Compound & Space group & Case & Theory & Remark & Result & observed \\
\hline
Cs2AgInBr3Cl3 & No. 63 & - & PBE & doubtful: it includes the strain energy of another functional's geometry & E_f -1.42 eV atom⁻¹ & - \\
CoCd & No. 187 & - & SCAN & - & density of electronic states g(E) within roughly 0.2 eV on either side of the Fermi level 0.689 states/eV per atom; mean carrier speed at the Fermi energy 4.278 10⁵ m/s; near-E_F spin polarization -58.50 %; maximum spin magnetic moment on a single atom 1.947 μ_B & - \\
orthorhombic perovskite TiFeO3 & - & -1% biaxial strain in the (100) plane & PBEsol & not the ground state & net magnetic moment μ 0.80 Bohr magnetons per atom & - \\
SrRuO3 & No. 12 & +1% biaxial strain in the (100) plane & PBE & - & lattice constant a 9.688 Å; unit-cell edge length b 5.668 Å; lattice parameter c 7.986 Å; density 5.959 g/cc; nearest-neighbor distance averaged over all atoms 2.145 Å; shortest Ru–neighbor distance in the first coordination shell 1.951 Å & unstrained SrRuO3 (orthorhombic perovskite, Pnma): density = 6518 kg/m³ \\
TaNbV3Mn & No. 160 & - & PBE & - & calculated bandgap energy 0.00 eV & - \\
InGaAl2N4 & P-6m2 & at 6 GPa & r2SCAN & - & change in cell volume -3.139 % & - \\
LiNiRhF6 & P42nm & - & PBE+U & - & lattice constant a 4.705 Å; lattice parameter c 9.298 Å & - \\
TiReSe4 & No. 11 & - & optB88-vdW & - & average volume per atom 22.1 Å³ per atom & - \\